Computed values

Within HSE06+D3, C18H10I2N2 in P2_1/c, #14 is found to have a calculated E_gap of 2.88 eV.

ordered Hf0.8Ti0.2SSe in P3m1, #156 (biaxial ε∥ = -1%, (0001) plane) was studied in r²SCANh (remark: doubtful: the run may have ended in a false, metastable or unconverged electronic or spin state), where its calculated E_gap equals 0.79 eV.

PdAuSn6 in R-3, #148 (same cell size and shape as NiAuSn6) was studied in HSE06, where its calculated E_gap equals 0.00 eV.

U4B3C5 in Pmm2, #25 (+1.2% [100] uniaxial strain) was studied in rVV10+SOC, where its calculated E_gap equals 0.00 eV.

LaScO2Se in Cmcm, #63 was studied in GGA-PBEsol, where its calculated E_gap equals 2.13 eV.

Within HSE06, Zr3Pt2NiGe3 in P3m1, #156 (biaxial ε∥ = -0.5%, (11-20) plane) is found to have a calculated E_gap of 1.15 eV.

InNbO4 in C2/c (on the lattice of BiNbO4) was studied in AM05, where its calculated E_gap equals 2.22 eV.

Within PBEsol+DMFT, Pb4MnSe4Te in I-4, #82 is found to have a calculated E_gap of 0.95 eV.